First-principles data

Formula, Functional, Interface energy [J/m²]
HfGe on top of SiGe (110), DFT-r2SCAN, 1.19
Nb on InGaP2(001), DFT-r2SCAN, -0.451
Ag on top of ZnSe (110), DFT-r2SCAN, 0.813
Ba on top of Si (001), DFT-r2SCAN, -0.447
Ni₂Si on top of CdS (101̄0), DFT-r2SCAN, 1.73
Ti on top of ZnS (110), DFT-r2SCAN, -1.39
TiGe2 on SiGe(001), DFT-r2SCAN, 1.26
V on InGaP2(110), DFT-r2SCAN, -0.287